Relaxed structures from a DFT study of interstitial Cu near the interface of amorphous SiO2 on amorphous InGaZnO4

They can include metastable forms and reference structures, such as a clean host or a free molecule. Learned potentials proposed many of the starting structures, and made any amorphous part.

A periodic cell (CuGa20In20O150Si35Zn20, charge +3, net moment 2 μB), relaxed in r2SCAN:
246
Lattice="11 0 0 0 11 0 0 0 26.3236" pbc="T T T"
Si 9.35 9.975 0.015
O 9.999 0.47 0.099
O 6.563 4.475 0.075
O 7.691 10.015 0.11
O 4.771 10.407 0.086
O 7.034 1.787 0.239
O 4.664 2.619 0.171
Zn 9.007 2.086 0.497
Zn 0.298 5.817 0.545
O 1.429 7.536 0.511
Ga 6.347 0.178 0.743
O 1.952 10.704 0.682
In 5.387 5.964 0.947
O 2.266 2.683 0.958
O 9.372 6.011 1.033
O 6.638 7.582 1.13
O 9.931 9.077 1.247
In 8.581 7.565 2.04
Ga 0.719 8.624 2.032
O 9.018 3.052 2.148
O 0.817 4.811 2.219
In 1.964 1.067 2.354
Zn 2.617 4.093 2.537
O 4.306 5.246 2.532
O 6.228 10.92 2.518
Ga 10.566 3.602 2.907
O 2.351 8.293 2.961
O 5.982 2.816 3.16
O 10.642 7.455 3.154
Zn 5.049 9.479 3.161
O 0.714 10.302 3.155
O 3.535 10.816 3.245
O 0.43 2.052 3.379
Zn 7.819 2.393 3.473
O 3.126 2.518 3.626
Zn 3.498 6.903 3.639
Ga 5.562 4.494 3.773
O 8.025 8.554 3.804
O 7.02 5.615 3.916
In 4.976 1.221 4.028
Zn 0.56 5.95 4.04
Ga 2.24 9.769 4.132
Zn 7.444 10.349 4.082
O 5.008 7.936 4.244
O 8.565 0.851 4.42
O 2.39 5.617 4.534
O 10.232 4.46 4.565
In 10.693 0.612 4.73
In 9.829 8.248 4.921
Zn 6.753 7.34 4.969
O 5.775 10.553 5.072
O 1.82 0.547 5.435
Ga 2.605 2.199 5.376
O 4.795 4.587 5.45
In 8.317 4.907 5.47
O 7.247 3.105 5.619
O 2.699 8.99 5.732
O 10.745 9.806 5.827
O 8.575 6.919 5.95
O 4.348 1.901 6.018
O 0.21 6.946 6.03
Zn 4.816 9.133 6.089
Ga 3.13 5.024 6.157
O 10.23 1.853 6.419
O 1.892 3.56 6.418
Zn 10.887 3.682 6.381
In 8.101 1.388 6.554
Ga 1.768 7.669 6.638
Ga 5.61 3.48 6.772
O 6.188 7.911 6.959
O 8.204 10.407 7.162
O 9.457 4.743 7.333
O 2.949 6.433 7.288
In 2.012 10.539 7.314
Ga 9.975 6.603 7.504
O 6.204 1.774 7.717
O 6.641 4.875 7.672
Zn 10.051 9.857 7.686
O 4.201 10.143 7.687
Ga 4.552 0.947 7.768
O 4.064 3.96 7.941
Ga 7.513 8.848 7.859
O 2.772 1.322 8.248
O 1.538 8.655 8.222
O 9.218 8.136 8.27
Zn 5.712 6.576 8.392
O 0.336 0.007 8.525
Zn 10.461 1.712 8.486
Ga 2.431 3.118 8.46
O 8.553 2.223 8.57
Ga 7.979 4.03 8.68
O 0.376 6.176 8.744
O 0.596 3.292 8.826
In 2.294 6.954 9.398
O 4.347 7.638 9.45
Ga 6.792 1.484 9.555
O 6.863 9.246 9.553
Ga 10.794 4.721 9.696
O 5.016 0.73 9.788
Zn 4.848 4.135 9.841
In 4.756 9.61 9.825
O 6.63 3.319 10.03
O 8.958 4.967 9.95
Zn 0.882 9.648 10.045
O 3.144 3.074 10.273
O 6.301 6.173 10.4
O 3.498 5.583 10.555
O 2.812 10.118 10.768
O 10.231 10.344 10.821
In 3.05 1.14 10.896
O 7.661 0.757 11.005
In 8.315 9.604 10.995
O 1.387 8.012 11.082
Ga 7.942 5.927 11.212
O 0.585 5.03 11.325
Ga 4.776 6.777 11.288
O 9.814 2.606 11.431
Zn 2.426 4.299 11.577
O 8.94 7.396 11.673
Ga 10.474 0.913 11.771
O 1.212 1.514 11.929
In 7.815 2.741 11.916
O 4.792 8.558 12.01
In 0.171 6.926 12.371
O 5.712 2.626 12.517
O 7.594 4.741 12.58
Zn 10.795 3.833 12.671
In 2.697 8.986 12.736
O 7.564 9.495 12.938
O 3.583 1.095 12.993
O 4.549 5.826 13.039
O 9.897 0.082 13.394
O 2.185 6.985 13.431
Si 5.047 1.491 13.522
O 2.413 4.286 13.466
O 10.255 5.513 13.625
Zn 8.532 7.903 13.609
Ga 5.75 9.174 13.572
O 5.906 0.156 13.71
O 10.446 8.437 13.679
Zn 7.893 0.23 13.841
O 1.354 10.287 13.812
In 5.954 4.442 13.855
Si 3.092 5.704 13.895
In 1.725 1.562 13.999
O 8.215 2.143 14.033
O 10.88 2.644 14.174
Si 10.8 9.932 14.155
O 6.604 7.705 14.42
O 4.051 9.23 14.502
O 5.085 2.648 14.684
Si 9.474 2.58 14.999
Si 9.81 5.491 15.182
O 8.687 6.687 15.376
O 9.14 4.07 15.537
O 3.519 5.702 15.456
O 6.432 5.271 15.591
Si 7.039 6.73 15.661
O 10.342 10.062 15.709
O 2.255 1.879 15.887
O 0.091 5.753 16.106
Si 4.038 9.619 16.109
O 9.693 1.571 16.234
O 5.351 10.545 16.285
O 7.869 10.773 16.405
O 2.73 10.413 16.601
Si 9.468 0.03 16.666
O 4.402 3.673 16.926
Si 3.649 5.096 16.961
O 4.248 8.342 17.049
O 6.714 7.393 17.085
Si 6.493 0.152 17.234
Si 2.475 0.937 17.161
O 6.274 1.752 17.34
O 2.152 4.94 17.561
Si 0.643 5.516 17.601
Si 4.945 2.517 17.907
Si 5.297 7.439 17.888
O 3.768 1.41 18.036
O 4.543 6.017 17.959
O 1.212 0.941 18.164
O 9.862 10.784 18.195
O 0.62 6.968 18.311
O 10.674 4.509 18.412
O 6.496 10.504 18.712
Si 10.886 0.726 19.046
O 10.071 2.098 19.3
O 5.355 3.179 19.326
O 5.719 8.054 19.33
O 2.611 8.138 19.598
Si 10.398 3.612 19.724
Si 1.187 7.373 19.753
Si 5.885 9.581 19.89
O 4.372 9.993 20.318
O 3.137 4.009 20.445
O 0.246 0.039 20.451
O 0.177 8.392 20.504
Si 4.725 3.898 20.614
O 9.201 4.255 20.628
O 0.686 3.531 20.688
O 1.403 6.051 20.655
O 5.247 5.417 20.844
Si 3.328 8.883 20.852
Si 1.807 4.571 21.14
O 6.764 9.708 21.236
Si 0.6 9.734 21.315
O 2.176 9.649 21.691
O 4.023 7.72 21.753
O 5.066 3.023 21.929
Si 4.998 6.472 22.04
O 7.696 2.852 22.233
Si 8.854 3.965 22.176
O 6.461 7.053 22.361
O 10.808 9.794 22.713
O 6.107 0.789 22.767
Si 6.259 2.381 22.784
O 1.988 4.645 22.753
O 8.938 7.895 22.843
Si 6.734 10.302 22.756
O 10.169 3.511 22.99
O 8.341 5.298 22.997
Si 7.797 6.815 23.179
O 8.297 10.444 23.205
O 4.392 5.659 23.338
Si 9.446 9.334 23.397
O 5.939 9.396 23.823
Si 2.942 5.195 23.916
O 6.103 2.931 24.307
Si 10.483 3.542 24.58
O 2.306 6.51 24.644
O 7.451 6.88 24.794
O 0.58 2.465 24.994
O 3.087 3.985 25.019
O 9.757 9.203 24.989
O 2.965 1.091 25.224
O 10.737 5.06 25.152
O 2.809 9.199 25.154
O 9.002 3.258 25.3
In 6.162 8.492 25.587
In 8.512 5.274 25.676
Si 2.66 7.658 25.729
Cu 0.803 0.875 25.835
Si 3.138 2.634 25.912
Si 6.12 2.973 25.896
Si 3.211 10.579 25.927
O 4.218 7.343 26.224

A periodic cell (CuGa20In20O150Si35Zn20, charge +1), relaxed in r2SCAN:
246
Lattice="11 0 0 0 11 0 0 0 26.3236" pbc="T T T"
O 4.497 2.674 0.111
O 6.541 4.435 0.073
Si 9.288 9.922 0.062
O 9.807 0.433 0.227
O 7.627 9.934 0.152
O 6.944 1.791 0.317
O 1.469 7.585 0.51
Zn 8.917 2.106 0.61
Zn 0.311 5.906 0.674
Ga 6.303 0.141 0.757
In 5.312 5.917 0.896
O 2.195 10.634 0.856
O 2.195 2.761 0.951
O 9.361 5.984 1.053
O 6.579 7.522 1.113
O 9.922 9.015 1.25
In 8.526 7.552 1.985
Ga 0.85 8.691 2.011
O 8.963 3.154 2.199
In 1.951 1.117 2.283
O 0.841 4.842 2.304
Zn 2.657 4.069 2.379
O 6.031 10.771 2.504
O 4.25 5.312 2.561
Zn 4.582 9.396 2.762
Ga 10.556 3.619 2.935
O 2.654 8.473 2.86
O 5.93 2.819 3.114
O 10.851 7.476 3.141
O 0.705 10.266 3.149
O 0.374 2.026 3.325
O 3.492 10.953 3.399
Zn 7.784 2.455 3.524
O 3.069 2.594 3.607
O 8.068 8.537 3.738
Ga 5.509 4.485 3.765
Zn 3.581 7.002 3.786
O 6.949 5.626 3.926
Zn 7.34 10.286 3.929
In 5.008 1.222 4.075
Zn 0.612 5.923 4.099
Ga 2.198 9.874 4.196
O 8.517 0.8 4.277
O 5.072 8.176 4.263
O 10.22 4.482 4.582
In 10.61 0.61 4.684
O 2.392 5.971 4.826
In 9.868 8.209 4.849
Zn 6.76 7.382 4.94
Ga 2.535 2.2 5.325
O 6.075 10.85 5.308
O 1.722 0.55 5.439
O 4.736 4.565 5.437
O 7.218 3.09 5.546
In 8.268 4.92 5.481
O 2.634 8.986 5.717
O 10.608 9.826 5.795
O 8.554 6.939 5.893
O 4.257 1.898 5.992
Zn 4.958 9.286 6.011
O 0.175 6.957 6.068
Ga 3.127 4.991 6.279
In 7.921 1.241 6.421
O 10.091 1.829 6.355
O 1.822 3.565 6.376
Zn 10.812 3.632 6.395
Ga 1.819 7.577 6.587
Ga 5.57 3.473 6.752
O 6.183 7.927 6.958
O 9.414 4.754 7.323
In 1.976 10.49 7.306
O 2.977 6.415 7.406
O 8.169 10.451 7.421
Ga 9.976 6.594 7.514
O 6.606 4.888 7.599
O 4.194 10.128 7.62
Ga 4.493 0.94 7.743
O 6.123 1.807 7.652
Zn 10.031 9.813 7.675
O 3.989 3.936 7.917
Ga 7.498 8.809 7.91
O 2.716 1.286 8.205
O 1.506 8.613 8.188
O 9.204 8.099 8.284
Zn 10.339 1.649 8.418
Zn 5.653 6.582 8.381
O 8.47 2.214 8.478
Ga 2.361 3.06 8.462
O 0.297 10.986 8.509
Ga 7.93 4.021 8.637
O 0.52 3.238 8.794
O 0.358 6.128 8.754
In 2.261 6.953 9.415
Ga 6.785 1.479 9.453
O 4.323 7.618 9.48
O 6.834 9.104 9.617
O 4.997 0.707 9.719
Ga 10.745 4.677 9.683
In 4.745 9.592 9.804
O 6.594 3.315 9.935
Zn 4.805 4.098 9.877
O 8.914 4.925 9.935
Zn 0.881 9.664 10.04
O 3.099 3.041 10.252
O 6.257 6.103 10.408
O 3.447 5.556 10.586
O 2.808 10.123 10.747
O 7.64 0.707 10.874
O 10.276 10.362 10.891
In 3.091 1.133 10.99
In 8.33 9.652 10.957
O 1.353 8.008 11.079
Ga 7.898 5.857 11.231
O 0.506 4.996 11.335
Ga 4.754 6.728 11.316
O 9.739 2.542 11.432
Zn 2.323 4.264 11.542
O 8.932 7.315 11.676
Ga 10.544 0.926 11.869
In 7.717 2.65 11.862
O 1.242 1.636 11.983
O 4.758 8.519 12.008
O 5.674 2.517 12.337
In 0.116 6.928 12.363
Zn 10.542 3.865 12.63
O 7.584 4.651 12.591
In 2.68 8.947 12.727
O 7.577 9.5 12.888
O 3.568 1.111 13.059
O 4.555 5.732 13.057
O 9.897 0.083 13.447
O 2.176 6.885 13.37
Si 5.077 1.539 13.522
O 2.439 4.183 13.468
Ga 5.746 9.203 13.518
O 5.907 0.145 13.647
Zn 8.5 7.899 13.572
O 10.239 5.526 13.674
O 10.396 8.418 13.704
O 1.355 10.194 13.731
Zn 7.883 0.208 13.87
In 5.928 4.225 13.899
Si 3.103 5.644 13.88
In 1.882 2.047 14.02
O 8.193 2.129 14.045
O 10.836 2.711 14.148
Si 10.83 9.914 14.149
O 6.594 7.718 14.355
O 4.058 9.22 14.478
O 5.061 2.534 14.767
Si 9.452 2.586 14.996
Si 9.754 5.492 15.217
O 8.632 6.68 15.399
O 6.358 5.284 15.541
O 3.422 5.685 15.462
O 9.088 4.064 15.563
Si 6.974 6.73 15.6
O 10.416 10.062 15.726
O 2.026 2.017 16.008
Si 4.036 9.684 16.052
O 9.725 1.589 16.236
O 0.013 5.748 16.182
O 5.394 10.539 16.251
O 7.913 10.789 16.352
O 2.749 10.54 16.479
Si 9.517 0.04 16.639
O 4.402 3.738 16.976
Si 3.599 5.112 16.972
O 6.618 7.429 17.006
O 4.165 8.434 17.051
Si 6.532 0.175 17.176
Si 2.453 1.001 17.157
O 6.312 1.769 17.312
O 2.109 4.899 17.587
Si 0.613 5.5 17.651
Si 5.225 7.502 17.836
Si 4.978 2.539 17.861
O 4.444 6.1 17.945
O 3.791 1.442 17.986
O 9.87 10.797 18.184
O 1.282 0.855 18.274
O 0.665 6.955 18.361
O 10.647 4.519 18.508
O 6.562 10.528 18.66
Si 10.911 0.667 19.083
O 5.43 3.167 19.293
O 5.709 8.098 19.27
O 10.142 2.063 19.378
O 2.686 8.194 19.587
Si 10.448 3.58 19.802
Si 1.328 7.327 19.77
Si 5.93 9.615 19.828
O 4.434 10.075 20.279
O 0.186 10.905 20.475
O 3.246 3.747 20.603
Si 4.845 3.868 20.607
O 1.71 5.974 20.562
O 0.308 8.249 20.627
O 0.766 3.526 20.718
O 5.15 5.457 20.748
O 9.284 4.182 20.783
Si 3.412 8.953 20.829
Si 1.946 4.498 21.161
O 6.826 9.687 21.166
Si 0.66 9.655 21.365
O 4.166 7.818 21.72
O 2.252 9.693 21.68
O 5.436 3.115 21.901
Si 5.054 6.499 21.977
O 6.585 6.903 22.274
Si 9.038 3.895 22.352
O 7.981 2.693 22.494
O 6.196 0.747 22.742
Si 6.821 10.253 22.696
Si 6.449 2.326 22.848
O 2.043 4.685 22.769
O 10.901 9.684 22.781
O 8.991 7.822 22.888
O 10.413 3.557 23.127
O 8.393 10.405 23.105
O 8.442 5.217 23.153
Si 7.843 6.746 23.225
O 4.435 5.738 23.293
Si 9.496 9.275 23.415
O 6.074 9.289 23.737
Si 2.987 5.311 23.909
O 6.17 2.853 24.353
O 2.32 6.661 24.531
Si 10.815 3.684 24.697
O 7.438 6.829 24.817
O 1.113 2.719 24.997
O 9.712 9.194 25.017
O 3.175 4.187 25.07
O 2.784 9.27 25.115
O 3.031 1.099 25.184
O 10.922 5.209 25.225
O 9.364 3.266 25.453
In 6.113 8.487 25.576
Cu 0.25 1.223 25.723
In 8.528 5.199 25.697
Si 2.656 7.742 25.68
Si 2.87 2.688 25.767
Si 5.982 2.942 25.936
Si 3.204 10.645 25.914
O 4.202 7.366 26.183
O 4.815 10.345 26.305

A periodic cell (CuGa20In20O150Si35Zn20, charge +2, net moment 1 μB), relaxed in HSE06:
246
Lattice="11 0 0 0 11 0 0 0 26.3236" pbc="T T T"
Si 9.329 9.979 0.007
O 9.981 0.467 0.064
O 4.649 2.622 0.135
O 6.536 4.484 0.066
O 7.672 10.019 0.105
O 4.752 10.437 0.061
O 7.011 1.792 0.232
Zn 8.986 2.087 0.486
Zn 0.282 5.823 0.547
O 1.43 7.551 0.518
Ga 6.324 0.182 0.733
O 1.941 10.742 0.659
O 2.266 2.678 0.947
In 5.367 5.968 0.945
O 9.354 6.032 1.028
O 6.657 7.549 1.079
O 9.916 9.088 1.238
In 8.58 7.585 2.028
Ga 0.719 8.631 2.047
O 9.002 3.04 2.146
O 0.794 4.795 2.21
In 1.964 1.077 2.352
O 4.319 5.244 2.528
O 6.215 10.914 2.501
Zn 2.6 4.108 2.598
Ga 10.547 3.59 2.904
O 2.347 8.306 2.971
O 10.638 7.459 3.145
O 0.714 10.301 3.134
O 5.964 2.807 3.168
Zn 5.028 9.49 3.197
O 3.517 10.827 3.234
O 0.395 2.024 3.333
Zn 7.81 2.407 3.498
O 3.09 2.503 3.641
Zn 3.484 6.911 3.646
Ga 5.558 4.484 3.782
O 8.027 8.553 3.783
O 7.014 5.59 3.94
In 4.96 1.217 4.014
Zn 0.537 5.937 4.043
Ga 2.225 9.788 4.142
Zn 7.437 10.353 4.068
O 5.01 7.913 4.238
O 8.561 0.844 4.42
O 2.384 5.585 4.495
O 10.215 4.449 4.555
In 10.685 0.611 4.711
In 9.82 8.235 4.907
Zn 6.755 7.328 4.966
O 5.741 10.517 5.02
O 1.813 0.511 5.412
Ga 2.614 2.159 5.412
O 4.779 4.561 5.45
In 8.309 4.904 5.499
O 7.265 3.095 5.602
O 2.688 8.975 5.723
O 10.715 9.804 5.782
O 8.582 6.915 5.922
O 4.371 1.88 5.981
O 0.219 6.956 6.016
Ga 3.112 5.005 6.135
Zn 4.816 9.111 6.1
O 10.253 1.837 6.398
O 1.894 3.553 6.391
Zn 10.892 3.669 6.38
In 8.129 1.398 6.555
Ga 1.774 7.661 6.65
Ga 5.609 3.474 6.779
O 6.204 7.907 6.967
O 8.191 10.414 7.153
O 9.488 4.764 7.318
O 2.938 6.405 7.27
In 2.004 10.521 7.315
Ga 9.995 6.609 7.494
O 6.672 4.875 7.621
Zn 10.046 9.864 7.647
O 6.2 1.754 7.681
O 4.192 10.127 7.679
Ga 4.542 0.929 7.752
Ga 7.517 8.856 7.866
O 4.075 3.927 7.956
O 2.755 1.336 8.09
O 9.229 8.141 8.229
O 1.559 8.648 8.222
Zn 5.738 6.57 8.419
Zn 10.472 1.709 8.51
O 8.574 2.243 8.513
Ga 2.445 3.089 8.481
O 0.329 10.986 8.518
Ga 7.974 4.021 8.675
O 0.394 6.187 8.737
O 0.611 3.301 8.821
In 2.307 6.96 9.413
Ga 6.739 1.486 9.515
O 4.348 7.619 9.458
O 6.871 9.217 9.561
O 4.977 0.716 9.74
Ga 10.796 4.737 9.674
In 4.75 9.591 9.824
Zn 4.835 4.075 9.89
O 8.963 4.952 9.934
O 6.639 3.319 9.95
Zn 0.907 9.672 10.096
O 3.132 3.014 10.281
O 6.302 6.145 10.418
O 3.483 5.56 10.571
O 2.841 10.138 10.793
O 7.663 0.725 10.872
O 10.286 10.388 10.897
In 8.343 9.683 10.969
In 3.133 1.136 11.085
O 1.394 7.993 11.087
Ga 7.94 5.867 11.241
O 0.541 5.016 11.334
Ga 4.783 6.723 11.329
O 9.774 2.524 11.456
Zn 2.356 4.279 11.542
O 8.96 7.327 11.674
Ga 10.581 0.92 11.926
In 7.763 2.64 11.899
O 1.28 1.621 12.037
O 4.779 8.511 12.018
O 5.721 2.496 12.338
In 0.147 6.934 12.378
Zn 10.577 3.865 12.629
O 7.598 4.648 12.575
In 2.711 8.928 12.768
O 7.587 9.508 12.877
O 3.612 1.158 13.126
O 4.587 5.726 13.052
O 2.217 6.881 13.38
O 9.925 0.059 13.473
O 2.474 4.194 13.47
Ga 5.771 9.208 13.539
Si 5.137 1.559 13.555
Zn 8.521 7.908 13.572
O 5.938 0.15 13.68
O 10.237 5.525 13.65
O 10.415 8.402 13.714
O 1.372 10.147 13.756
Zn 7.91 0.199 13.918
In 5.983 4.257 13.917
Si 3.144 5.644 13.892
O 8.245 2.123 14.047
In 1.919 2.097 14.057
O 10.871 2.714 14.157
Si 10.85 9.888 14.18
O 6.645 7.751 14.394
O 4.096 9.224 14.502
O 5.164 2.572 14.78
Si 9.493 2.58 15.008
Si 9.783 5.49 15.205
O 8.67 6.677 15.41
O 6.39 5.319 15.55
O 3.48 5.675 15.465
O 9.131 4.061 15.564
Si 7.022 6.753 15.631
O 10.397 10.031 15.743
O 2.07 2.007 16.026
O 0.07 5.76 16.122
Si 4.07 9.687 16.079
O 9.755 1.565 16.23
O 5.407 10.567 16.283
O 7.914 10.806 16.416
O 2.771 10.524 16.502
Si 9.524 0.027 16.664
O 4.394 3.733 17.018
Si 3.637 5.133 16.989
O 6.678 7.444 17.041
O 4.222 8.437 17.072
Si 6.53 0.188 17.236
Si 2.473 0.987 17.174
O 6.313 1.78 17.387
O 2.139 5.002 17.593
Si 0.625 5.545 17.611
Si 4.967 2.539 17.912
Si 5.28 7.507 17.859
O 3.797 1.427 18.016
O 4.512 6.101 17.951
O 9.897 10.785 18.201
O 1.292 0.853 18.271
O 0.578 6.993 18.331
O 10.672 4.525 18.423
O 6.52 10.529 18.714
Si 10.916 0.705 19.071
O 10.125 2.094 19.288
O 5.727 8.089 19.309
O 5.367 3.157 19.361
O 2.588 8.178 19.59
Si 10.407 3.61 19.715
Si 1.181 7.389 19.756
Si 5.891 9.607 19.874
O 4.377 10.011 20.312
O 0.194 0.031 20.504
O 3.132 3.986 20.469
O 0.18 8.384 20.544
Si 4.72 3.883 20.626
O 9.188 4.222 20.604
O 1.44 6.065 20.639
O 0.675 3.561 20.703
Si 3.327 8.906 20.835
O 5.224 5.408 20.852
Si 1.81 4.585 21.14
O 6.76 9.724 21.228
Si 0.601 9.731 21.343
O 4.017 7.731 21.725
O 2.184 9.67 21.689
O 5.056 3.02 21.95
Si 4.981 6.481 22.026
O 7.687 2.842 22.217
Si 8.841 3.956 22.151
O 6.444 7.057 22.35
Si 6.748 10.305 22.745
O 6.114 0.787 22.78
Si 6.259 2.377 22.783
O 1.974 4.68 22.753
O 8.925 7.894 22.824
O 10.833 9.763 22.757
O 8.328 5.301 22.931
O 10.143 3.513 22.99
Si 7.789 6.806 23.146
O 8.316 10.446 23.172
O 4.371 5.688 23.334
Si 9.442 9.322 23.392
O 5.975 9.396 23.823
Si 2.929 5.215 23.916
O 6.122 2.939 24.3
Si 10.455 3.564 24.577
O 2.3 6.522 24.66
O 7.452 6.858 24.76
O 0.545 2.493 25.001
O 3.071 3.997 25.008
O 9.712 9.184 24.988
O 10.699 5.082 25.144
O 2.938 1.107 25.195
O 2.797 9.211 25.158
O 8.978 3.285 25.305
In 6.187 8.477 25.568
In 8.493 5.287 25.691
Si 2.657 7.674 25.738
Cu 0.788 0.889 25.802
Si 3.119 2.643 25.897
Si 6.109 2.98 25.885
Si 3.198 10.602 25.913
O 4.215 7.354 26.226

A periodic cell (CuGa20In20O150Si35Zn20, charge +2, net moment 1 μB), relaxed in HSE06:
246
Lattice="11 0 0 0 11 0 0 0 26.3236" pbc="T T T"
Si 9.333 9.985 0.035
O 9.917 0.483 0.148
O 6.54 4.465 0.107
O 7.674 9.981 0.17
O 4.742 10.286 0.189
O 6.92 1.765 0.305
O 4.563 2.742 0.252
Zn 8.912 2.097 0.483
O 2.042 2.424 0.639
Zn 0.315 5.787 0.553
O 1.478 7.52 0.567
O 1.989 10.747 0.654
Ga 6.315 0.117 0.785
In 5.385 5.946 0.992
O 9.389 6.025 1.05
O 6.664 7.537 1.105
O 9.974 9.071 1.222
In 8.616 7.611 1.983
Ga 0.847 8.662 2.029
O 9.007 3.09 2.126
O 0.848 4.775 2.225
In 2.022 1.149 2.343
O 6.101 10.782 2.541
O 4.366 5.338 2.632
Zn 4.661 9.396 2.786
Ga 10.57 3.587 2.891
Zn 2.619 4.358 2.925
O 2.671 8.486 2.856
O 0.761 10.277 3.123
O 5.973 2.798 3.164
O 10.824 7.499 3.16
O 0.384 1.997 3.3
O 3.526 10.969 3.339
Zn 7.837 2.42 3.48
O 3.058 2.607 3.605
O 8.102 8.54 3.749
Ga 5.59 4.469 3.817
Zn 3.576 7.033 3.832
O 7.013 5.613 3.967
Zn 7.387 10.293 3.989
In 5.066 1.193 4.097
Zn 0.53 5.936 4.122
Ga 2.234 9.881 4.185
O 8.555 0.812 4.329
O 5.088 8.156 4.272
O 10.231 4.446 4.546
O 2.425 5.678 4.558
In 10.65 0.618 4.695
In 9.873 8.241 4.879
Zn 6.794 7.37 4.951
O 6.055 10.8 5.308
O 1.778 0.535 5.416
Ga 2.591 2.182 5.361
O 4.771 4.57 5.463
In 8.32 4.907 5.494
O 7.253 3.106 5.576
O 2.651 8.97 5.697
O 10.678 9.83 5.791
O 8.62 6.923 5.894
O 4.316 1.901 5.972
O 0.234 6.952 6.026
Zn 4.977 9.262 6.046
Ga 3.131 4.982 6.244
O 1.854 3.562 6.349
O 10.159 1.827 6.371
Zn 10.858 3.632 6.404
In 8.001 1.31 6.47
Ga 1.78 7.673 6.666
Ga 5.605 3.498 6.787
O 6.243 7.936 6.968
O 9.469 4.765 7.316
O 2.945 6.435 7.301
In 2.002 10.53 7.318
O 8.213 10.466 7.357
Ga 9.997 6.604 7.489
O 6.645 4.893 7.631
O 4.189 10.137 7.628
Ga 4.53 0.939 7.744
O 6.149 1.819 7.669
Zn 10.066 9.857 7.677
O 4 3.963 7.924
Ga 7.54 8.853 7.913
O 2.752 1.332 8.118
O 9.246 8.126 8.239
O 1.545 8.662 8.229
Zn 5.733 6.613 8.425
O 0.338 0.009 8.522
Zn 10.389 1.684 8.468
O 8.506 2.233 8.483
Ga 2.404 3.073 8.497
Ga 7.952 4.023 8.669
O 0.397 6.17 8.732
O 0.567 3.283 8.793
In 2.295 6.968 9.426
Ga 6.771 1.497 9.482
O 4.335 7.633 9.469
O 6.861 9.155 9.607
O 4.998 0.706 9.715
Ga 10.78 4.726 9.67
In 4.752 9.598 9.824
O 6.616 3.325 9.95
Zn 4.823 4.096 9.894
O 8.948 4.95 9.928
Zn 0.907 9.689 10.104
O 3.126 3.021 10.277
O 6.283 6.141 10.423
O 3.476 5.566 10.577
O 2.842 10.145 10.79
O 7.649 0.727 10.871
O 10.276 10.393 10.891
In 8.332 9.691 10.986
In 3.132 1.141 11.082
O 1.384 8.002 11.094
Ga 7.925 5.863 11.241
O 0.531 5.012 11.326
Ga 4.773 6.729 11.343
O 9.753 2.529 11.45
Zn 2.348 4.285 11.548
O 8.947 7.321 11.68
Ga 10.569 0.928 11.916
In 7.738 2.637 11.898
O 1.27 1.626 12.026
O 4.763 8.513 12.034
O 5.699 2.499 12.346
In 0.132 6.936 12.375
Zn 10.558 3.866 12.622
O 7.58 4.645 12.575
In 2.7 8.929 12.783
O 7.576 9.508 12.893
O 3.596 1.157 13.127
O 4.572 5.727 13.063
O 2.202 6.88 13.387
O 9.912 0.063 13.464
O 2.46 4.194 13.473
Si 5.119 1.559 13.563
O 10.215 5.524 13.64
Zn 8.507 7.902 13.578
Ga 5.758 9.209 13.552
O 5.922 0.151 13.686
O 10.402 8.405 13.709
O 1.357 10.152 13.759
Zn 7.895 0.201 13.925
In 5.968 4.255 13.925
Si 3.128 5.643 13.902
O 8.227 2.122 14.046
In 1.902 2.094 14.053
O 10.855 2.713 14.149
Si 10.832 9.892 14.177
O 6.628 7.75 14.405
O 4.083 9.228 14.515
O 5.146 2.571 14.789
Si 9.479 2.579 15.004
Si 9.768 5.488 15.196
O 8.656 6.675 15.41
O 3.46 5.668 15.476
O 9.115 4.06 15.557
O 6.377 5.316 15.557
Si 7.008 6.75 15.64
O 10.364 10.03 15.736
O 2.062 2.008 16.021
O 0.064 5.754 16.099
Si 4.056 9.693 16.092
O 9.741 1.564 16.224
O 5.386 10.585 16.297
O 7.889 10.818 16.429
O 2.75 10.523 16.509
Si 9.502 0.029 16.665
O 4.372 3.736 17.048
Si 3.613 5.136 17.006
O 6.666 7.437 17.053
O 4.217 8.444 17.083
Si 2.454 0.989 17.174
Si 6.509 0.197 17.257
O 6.291 1.788 17.423
O 2.111 5.013 17.605
Si 0.597 5.561 17.601
Si 4.938 2.54 17.944
Si 5.268 7.507 17.871
O 3.771 1.425 18.028
O 4.49 6.107 17.961
O 9.88 10.786 18.201
O 1.267 0.862 18.262
O 0.543 7.023 18.29
O 10.624 4.559 18.412
O 6.501 10.527 18.731
Si 10.892 0.722 19.063
O 10.094 2.111 19.25
O 5.715 8.086 19.322
O 5.317 3.145 19.404
O 2.551 8.191 19.57
Si 10.354 3.626 19.693
Si 1.131 7.426 19.721
Si 5.866 9.606 19.89
O 4.347 10.005 20.311
O 0.17 0.073 20.506
O 3.092 4.056 20.473
O 0.133 8.433 20.496
O 9.107 4.2 20.57
O 1.358 6.099 20.607
O 0.624 3.59 20.68
Si 4.674 3.899 20.656
Si 3.287 8.906 20.824
O 5.233 5.409 20.876
Si 1.745 4.629 21.119
O 6.72 9.72 21.254
Si 0.564 9.758 21.328
O 3.964 7.72 21.711
O 2.146 9.672 21.676
O 4.961 3.041 21.999
Si 4.941 6.486 22.037
Si 8.761 3.983 22.124
O 7.582 2.902 22.26
O 6.373 7.097 22.421
O 1.887 4.737 22.729
O 10.794 9.773 22.737
O 6.06 0.801 22.762
Si 6.169 2.391 22.824
O 8.864 7.943 22.842
Si 6.716 10.33 22.762
O 8.287 5.351 22.877
O 10.066 3.551 22.954
Si 7.75 6.834 23.16
O 8.285 10.498 23.173
O 4.315 5.678 23.325
Si 9.407 9.368 23.394
Si 2.887 5.161 23.896
O 5.966 9.444 23.878
O 6.008 2.878 24.371
Si 10.378 3.505 24.538
O 2.288 6.422 24.748
O 0.396 2.337 24.829
O 7.456 6.842 24.788
O 3.043 3.855 24.867
O 9.689 9.232 24.987
O 3.234 1.004 25.101
O 10.678 4.992 25.183
O 2.817 9.145 25.164
O 8.892 3.265 25.276
In 6.18 8.451 25.583
In 8.5 5.271 25.72
Si 3.148 2.528 25.781
Si 2.686 7.619 25.76
Si 3.224 10.552 25.895
Si 6.04 2.974 25.956
Cu 0.743 1.067 26.058
O 4.245 7.302 26.232
